Simulation summary

| Compound | System | Functional | off-centre shift of silicon relative to the lattice site [angstrom] |
|---|---|---|---|
| bixbyite diindium trioxide | silicon at the oxygen position (Si_O), charge +4, Si relaxed off the site, like an interstitial beside a vacancy | r2SCAN meta-GGA | 2.70 |